{"compound": "Sc4Ta2Al3C3", "space_group": "C2/c", "method": "r²SCAN", "density [g/cm³]": 5.62}
{"compound": "Rb2Ge4O7", "space_group": "P-3m1", "method": "r²SCAN with spin–orbit coupling", "valence spin splitting [meV]": 0.00, "valence spin splitting coefficient α [eV Å]": 0.00, "conduction spin splitting [meV]": 0.00, "conduction spin splitting coefficient α [eV Å]": 0.00}
{"compound": "CaHgGa₂Cl₈ (calcium mercury gallium chloride)", "space_group": "R3̄, no. 148", "method": "r²SCAN+rVV10 shifted to the HSE06 gap", "onset of direct absorption at 1 per μm [eV]": 3.51, "theoretical onset above band gap [eV]": 0.14, "onset of direct absorption at 10 per μm [eV]": 5.76, "direct absorption at 589 nm [per μm]": 0.00, "efficiency of an ideal solar cell 0.5 μm thick by direct absorption [%]": 0.9}
{"compound": "intermetallic PtAu₂Zn", "space_group": "P4/mmm, no. 123", "method": "r²SCAN", "plasma frequency [eV]": 5.07, "rms Fermi velocity [×10⁵ m/s]": 9.65, "resistivity times mean free path [×10⁻¹⁶ Ω m²]": 19.3, "lowest plasma frequency [eV]": 3.73, "highest plasma frequency [eV]": 5.62, "resistivity times mean free path along best axis [×10⁻¹⁶ Ω m²]": 15.8}
{"compound": "As₂CuMg₂O₈", "space_group": "P1̄, no. 2", "method": "r²SCAN shifted to the HSE06 gap", "refractive index at long wavelengths": 1.71, "electronic permittivity": 2.92, "refractive index at 589 nm": 1.73, "birefringence at long wavelengths": 0.095, "birefringence at 589 nm": 0.106, "Abbe number": 49}
{"compound": "LiNiPa₂S₅ (lithium nickel protactinium sulfide)", "space_group": "Cmc2₁, no. 36", "method": "r²SCAN", "resistivity times mean free path along worst axis [×10⁻¹⁶ Ω m²]": 144, "spin polarisation of current [%]": -17}
{"compound": "Ag₃Cu₄F₁₂ (silver copper fluoride)", "space_group": "I4/mmm, no. 139", "method": "r²SCAN", "density [g/cm³]": 5.72}
{"compound": "Cl₄HV", "space_group": "C2/c, no. 15", "method": "r²SCAN+U+rVV10", "quadrupole coupling size (H) [MHz]": 0.037, "highest NQR line (H) [MHz]": 0.028}
{"compound": "intermetallic LaSc₂Pd₉", "space_group": "P4/mmm, no. 123", "method": "r²SCAN", "mean interband ε2 from 800 to 2500 nm": 9.1}
{"compound": "AgCu₂MnS₄ (silver copper manganese sulfide)", "space_group": "I4̄2m, no. 121", "method": "r²SCAN", "magnetic moment [μB per atom]": 0.25}
{"compound": "Ca2NiCoSi4O12", "space_group": "C2", "method": "r²SCAN+U", "electron density of states mass [m_e]": 25, "effective density of conduction states at 300 K [per cm³]": 3.1e+21, "distance to the next conduction band of its spin [eV]": 0.30, "hole density of states mass [m_e]": 18, "effective density of valence states at 300 K [per cm³]": 1.9e+21, "distance to the next valence band of its spin [eV]": 0.03}
{"compound": "CsNdNb2O7", "space_group": "P4/mmm", "method": "r²SCAN", "mean Bader basin volume (Cs) [Å³]": 34.2, "mean Bader basin volume (Nd) [Å³]": 15.9, "mean Bader basin volume (Nb) [Å³]": 9.2, "mean Bader basin volume (O) [Å³]": 14.6}
{"compound": "BaLa₄Mn₅O₁₅ (barium lanthanum manganese oxide)", "space_group": "C2/m, no. 12", "method": "r²SCAN+U", "magnetic moment [μB per atom]": 0.76}
{"compound": "C₂Cl₅La₄", "space_group": "Immm, no. 71", "method": "r²SCAN+rVV10", "elastic constant (C44) [GPa]": 15.9, "elastic constant (C55) [GPa]": 20.5, "elastic constant (C66) [GPa]": 31.4}
{"compound": "Rb₃K₂InI₆ (rubidium potassium indium iodide)", "space_group": "C2/m, no. 12", "method": "r²SCAN+rVV10", "electrons per atom (filled shells, Rb 4p)": 6.0, "band centre from the valence band top (filled shells, Rb 4p) [eV]": -10.37, "electrons per atom (filled shells, K 3p)": 6.0, "band centre from the valence band top (filled shells, K 3p) [eV]": -13.21, "electrons per atom (filled shells, In 5s)": 2.0, "band centre from the valence band top (filled shells, In 5s) [eV]": -2.42}
{"compound": "B₃Br₅C₆La₉", "space_group": "Pmmn, no. 59", "method": "r²SCAN", "band centre from the Fermi level (filled shells, C 2p) [eV]": -3.49, "electrons per atom (filled shells, Br 4p)": 5.3, "band centre from the Fermi level (filled shells, Br 4p) [eV]": -5.92}